Computed values

DFT (LDA) gives the (11-20) Ru5Mo2 surface [R-3m, #166] (4.0 Å thick layer) (remark: doubtful: it includes the strain energy of another functional's geometry) a surface formation energy of 3.3 J m⁻².
r²SCAN+SOC gives the (110) Ir3Ti2Ca surface [P4/mmm, #123] (8.6 Å thick layer) (remark: doubtful: it includes the strain energy of another functional's geometry) a surface formation energy of 1.9 J m⁻².
DFT-r2SCAN gives the (11-20) beta-strontium cyanamide surface (5.9 Å thick layer) a surface formation energy of 0.7 J m⁻².
DFT-HSE06 predicts that the (110) ZnRu2W surface [P4/mmm, #123] (4.3 Å thick layer) (remark: doubtful: it includes the strain energy of another functional's geometry) has a surface formation energy of 2.5 J m⁻².
WC predicts that the (100) beta-TaNO surface (9.8 Å thick layer) (remark: doubtful: it includes the strain energy of another functional's geometry) has a surface formation energy of 1.5 J m⁻².
DFT (LDA) gives the (110) dimanganese arsenide surface [F-43m, #216] (9.7 Å thick layer) (remark: doubtful: it includes the strain energy of another functional's geometry) a surface formation energy of 2.2 J m⁻².
DFT-r2SCAN predicts that the (010) CdPb5S6 surface [C2/m, #12] (18.5 Å thick layer) has a surface formation energy of 0.4 J m⁻².
DFT (LDA) predicts that the (11-20) hexagonal tantalum disilicide surface (10.3 Å thick layer) (remark: doubtful: it includes the strain energy of another functional's geometry) has a surface formation energy of 2.7 J m⁻².
PET-OMat-S (machine-learned potential) gives the (110) InCuRhNb surface [F-43m, #216] (11.1 Å thick layer) a surface formation energy of 1.5 J m⁻².
PET-OMat-S (machine-learned potential) gives the (10-10) surface of Pd6Ge2S [P-62m] (6.0 Å film) a surface formation energy of 1.2 J m⁻².
DFT-r2SCAN gives the (010) germanium dioxide surface [Cc, #9] (13.4 Å thick layer) (remark: doubtful: the cells may differ in a second way, such as a distortion that only some of them made, so their differences needn't come from the stated change) a surface formation energy of 1.0 J m⁻².
DFT-PBEsol predicts that the (001) Ga6Co5Fe surface [Immm, #71] (6.0 Å thick layer) has a surface formation energy of 1.8 J m⁻².